Simulation summary

[HSE06 ΔSCF] Si4O5N2-covered Si(001), Si atom (bonded to 3 O at 1.64 to 1.66 Å and 1 Si at 2.48 Å; 1.3 Å from the defect's centre; 4.2 Å into the amorphous Si4O5N2 from the interface) at an O vacancy (charge 0; 4.2 Å into the amorphous Si4O5N2 from the interface) in a stack (remark: atoms' shifts narrowly missed their lab check; one small model of the interface; the frozen core made Si's shifts 12% too large in test molecules; includes this model's interface dipole): silicon 2p core-electron binding energy relative to its average inside the Si with the defect absent = 3.42 eV
[HSE06] As on Si's site with added H near the HfO2/SiO2/Si0.75Ge0.25(001) interface, with Si0.75Ge0.25 strained to Si, d = 3.1 Å into Si0.75Ge0.25, measured from interface 1 (SiO2 on the upper (001) face of Si0.75Ge0.25) (remark: one site in one model; one charge is only metastable; the passivant doesn't stay bonded at the defect; this method missed its lab check): thermodynamic charge transition level ε(+2/0) referenced to the Si0.75Ge0.25 valence band maximum = -0.08 eV, thermodynamic charge transition level ε(+1/0) referenced to the Si0.75Ge0.25 valence band maximum = -0.19 eV
[r2SCAN] B on Si's site with added H near the interface of SiO2 on Si(001) (model 2), 0.6 Å into the amorphous SiO2 from interface 1 (remark: one site in one model; not checked against measurements): defect passivation energy with chemical potentials set by H2 molecules (Fermi energy at Si midgap, negative if exothermic) = -0.76 eV
[PBEsol on HSE06 geometries] wurtzite gallium nitride (P63mc), pair made of interstitial N and P incorporated on the N sublattice, charge 0, spin 1/2, about Cs symmetry, nucleus: Ga with 4 N at 1.91 to 1.96 Å, 4.7 Å from the atom with the most spin, mean of 2 alike (remark: the isotropic part lacks core polarization): ⁶⁹Ga isotropic hyperfine coupling = 32.6 MHz, dipolar hyperfine coupling T(⁶⁹Ga) (A∥ = A_iso + 2T) = 2.54 MHz
[DD-PBE0 on r²SCAN geometries] an extra La atom in amorphous CaMgSi2O6, mean over cells' lowest sites (remark: not checked against measurements; a learned potential made the glass): (3+/+) defect level above the top of the valence band = 5.39 eV
[PBEsol on r²SCAN+rVV10 geometries] perovskite SrZrO3 with 1 substitutional Ga_Zr and 1 interstitial H in 8 formula units, zero-stress geometry in P1, lowest-energy atomic arrangement found, axes chosen so that apc ≤ bpc ≤ cpc (remark: not checked against measurements): a-axis Born effective charge averaged over the Ga atoms = 3.83 e, average Ga Born charge Z* parallel to b = 3.92 e, mean Ga Born charge Z* parallel to the c axis = 3.52 e, a-axis Born effective charge averaged over the O atoms = -2.74 e, average O Born charge Z* parallel to b = -2.72 e, mean O Born charge Z* parallel to the c axis = -2.69 e
[RPBE//rev-vdW-DF2] CH3CCH2N(CH3)CH3* dissociation to N(CH3)2* + CH3CCH2* on Ni2Al3(10-11)-Al: Ea from the adsorbed reactant = 0.68 eV
[PBEsol] clean silicon (100) surface with p(2×2) dimer buckling, band of the umbrella of CH3 bonded to N (mixed with the antisymmetric deformation of CH3 bonded to N; 6 modes per cell) at the reacting site after the step HfCp(NMe2)3 → Hf(C5H5)(NMe2)2* + NMe2*, 1.2 nm² per periodic cell (remark: not checked against measurements; the product may have lower forms): IR intensity per cell with the field normal to the surface = 6.3 km/mol
[binary-encounter-Bethe (BEB) theory on G0W0 levels//ωB97X-D3(BJ)] gaseous BH(OMe)2, name: dimethoxyborane (remark: not checked against measurements): Maxwellian-averaged ionization rate coefficient at an electron temperature of 2 eV = 1.3e-16 m³/s, Maxwellian-averaged ionization rate coefficient at an electron temperature of 3 eV = 1.4e-15 m³/s, Maxwellian-averaged ionization rate coefficient at an electron temperature of 5 eV = 1.1e-14 m³/s, Maxwellian-averaged ionization rate coefficient at an electron temperature of 10 eV = 6.7e-14 m³/s
[DD-r²SCAN] monoclinic HfO2 (P21/c), Ti on Hf's site next to a vacancy of O, on the O site with 3 Hf neighbours at a mean 2.08 Å, net spin 0 μB at charge +2 and 1 μB at charge +1 (remark: such values missed their lab check): emission linewidth at 0 K for electron capture by the +2 charge state = 0.58 eV
[r2SCAN] C at the Σ11 (113)[1-10] symmetric tilt grain boundary in fcc Ag, most stable interstitial site, one solute atom per 0.70 nm² (remark: this method missed its lab check): solute segregation energy, referenced to an interstitial site in bulk Ag (negative values favour segregation) = -0.31 eV
[ωB97M-V//ωB97X-D3(BJ)] gaseous La(NMe2)3, name: tris(dimethylamido)lanthanum (remark: not checked against measurements): VIE = 7.20 eV, adiabatic IE = 6.52 eV, electron affinity at the fixed neutral geometry = 0.08 eV, adiabatic EA = 0.26 eV, vertical detachment energy of the anion = 0.37 eV
[B2GP-PLYP-D3(BJ)//ωB97X-D3(BJ)] gas-phase dissociation AsH(NEt2)2 → AsH(NEt2) + NEt2 (remark: not checked against measurements): ΔE_diss(0 K) = 2.23 eV
[rev-vdW-DF2 on r²SCAN+rVV10 geometries] amorphous CaMgSi2O6, one H2O molecule (remark: not checked against measurements; a learned potential made the glass; for the intact gas, which may also react with the glass): solution energy E_sol at the lowest-energy site (gas-phase reference, negative = bound, median over 5 simulation cells) = -1.19 eV
[r²SCAN on HSE06 geometries] monoclinic zirconia (P21/c), pair made of Y incorporated on the Zr sublattice and C incorporated on the O sublattice, charge 0, spin 1/2, on the O site with 3 Zr at a mean 2.09 Å, about C1 symmetry, nucleus: O with 3 Zr at 2.04 to 2.15 Å, 2.74 Å from the atom with the most spin (remark: the sign means little, as η is near 1): e²qQ/h for ¹⁷O = 0.38 MHz
[B2GP-PLYP-D3(BJ)//ωB97X-D3(BJ)] gaseous SbH2(OtBu), name: (tert-butoxo)dihydridoantimony (remark: not checked against measurements): VIE = 9.32 eV, adiabatic EA = 0.02 eV, vertical detachment energy of the anion = 1.50 eV
[r2SCAN] magnesium atom replacing aluminum at the Σ3 [1-10](111) symmetric tilt grain boundary in IrAl of CsCl type, replacing the most tightly squeezed aluminum atom, one solute atom for every 0.62 nm² (remark: not checked against measurements): E_seg vs. substitutional solute in bulk IrAl (E_seg < 0: segregation favored) = 0.55 eV
[PBEsol on HSE06 geometries] amorphous InGaZnO4 with an amorphous SiO2 overlayer (model #2), O vacancy with added H (charge +3; 4.6 Å into the amorphous SiO2 from the interface; nearest its centre are O at 1.0 Å, H at 1.7 Å and Si at 2.0 Å) in a stack (remark: atoms' shifts narrowly missed their lab check; one small model of the interface; includes a wider rearrangement of the stack; atoms move off their sites; the passivant doesn't stay bonded at the defect): initial-state O 1s binding energy shift due to the defect, for a single atom 1.0 Å from the defect centre = 1.41 eV, initial-state Si 2p binding energy shift due to the defect, for a single atom 2.0 Å from the defect centre = 1.79 eV, initial-state O 1s BE shift due to the defect for the atom with the lower of 2 distinct values 2.3 Å from its center = 1.97 eV, defect-induced initial-state O 1s binding-energy shift for one atom 2.3 Å from the defect center (higher-valued of 2 site types at that distance) = 3.86 eV, initial-state O 1s binding energy shift due to the defect, for a single atom 2.5 Å from the defect centre = 1.54 eV, initial-state Si 2p binding energy shift due to the defect, for a single atom 2.7 Å from the defect centre = 2.23 eV
[HSE06] β-Si3N4 (P63/m), Hf on Si's site next to Si on N's site, charge -2, spin 1/2, on the N site with 3 Si at a mean 1.74 Å, about C1 symmetry, nucleus: Si with 4 N at 1.70 to 1.75 Å, 5.11 Å from the atom with the most spin (remark: the isotropic part lacks core polarization): eigenvalue of A(²⁹Si) closest to zero = -4.94 MHz, ²⁹Si principal hyperfine coupling constant (intermediate in magnitude) = -5.30 MHz, largest-magnitude principal component of A(²⁹Si) = -8.18 MHz
[r2SCAN] amorphous indium gallium zinc oxide with an atomic ratio of In:Ga:Zn = 1:4:1, O atom (neighbours Ga at 1.90 Å (which has 4 O), Ga at 1.94 Å (5 O), Ga at 2.06 Å (5 O), Ga at 2.13 Å (5 O); 3.66 Å from the defect) at interstitial H (charge -1; as H on metal; nearest metals Ga at 1.6 Å, Ga at 1.6 Å, Ga at 2.5 Å, Ga at 3.1 Å and Ga at 3.3 Å) (remark: such values missed their lab check; a learned potential made the glass; usually not the lowest form at this charge; includes a lasting rearrangement of the glass): nuclear quadrupole coupling constant C_Q of ¹⁷O = 3.33 MHz, EFG asymmetry parameter η = 0.62
[PBEsol + non-self-consistent spin-orbit coupling on rescaled r²SCAN geometries] OsSi (osmium monosilicide) (Pm-3m), free-standing 0.81 nm diameter [100] nanowire, 12-atom Os6Si6 repeat unit (remark: functionals differ widely on its moments; its moments gain little, and may vanish with more k-points): N(EF) = 0.595 states/(eV atom)
[rev-vdW-DF2] oxygen interstitial in the subsurface region of Ti(0001), most stable subsurface site within 2.15 Å of the surface, 1.9 O per nm² (remark: this method missed its lab check on pure metals; magnetic, but relaxed without spin): absorption energy (O referenced to gas-phase H2O − H2, negative = exothermic) = -2.95 eV, ΔE vs. O(ads) = 0.71 eV
[HSE06 ΔSCF on r²SCAN+rVV10 geometries] Si0.5Ge0.5(100)-(2×1):H with one H per dimer atom, F atom (in F5W; bonded to W; one of 5 alike) of the adsorbed product of the step Si-H* + WF6 → Si-WF5* + HF, 0.82 nm⁻² coverage (remark: its lab check passed, but had no case like this; one random arrangement of the alloy; the product may have lower forms; less sure, as electrons probably drifted into a level that the hole pulls down): F 1s BE (vs. E_vac of the adsorbate-free surface, one-point calibration to experiment) = 689.71 eV
[RPBE//rev-vdW-DF2] SiH3N(CH3)2 adsorbed on Si-terminated RhSi(011) (MnP type, axes b < a < c) carrying 10.1 preadsorbed F per nm², slab cell with a surface area of 1.58 nm² (remark: the same calculation in rev-vdW-DF2 missed its lab check on clean surfaces; the surface itself rearranges; the layer rearranges into a lower form than its reference; it may split as it lands; the layer has a lower arrangement that the search missed; may include a further rebuilding of the surface): adsorption energy (negative values indicate binding) = 0.01 eV